{"formula": "MgY2Te4", "sg": "Fd-3m", "case": "(3 1 0) surface plane", "xc": "r²SCAN", "surface energy [J/m²]": 0.50}
{"formula": "L21 SnTiCo2", "xc": "r²SCAN", "density [g/cm³]": 8.50, "energy above competing phases [meV/atom]": -68, "cohesive energy [eV/atom]": 4.72, "states at Fermi level [per eV per atom]": 0.21, "experimental value": "density 8.49 g/cm³ (AlCu2Mn type, X-ray density)"}
{"formula": "Ti2Ba5N6", "sg": "P-1", "xc": "HSE", "calculated band gap [eV]": 2.41}
{"formula": "MoCa3O6", "sg": "R-3", "case": "(11-20) surface plane", "xc": "r²SCAN", "surface energy [J/m²]": 0.95}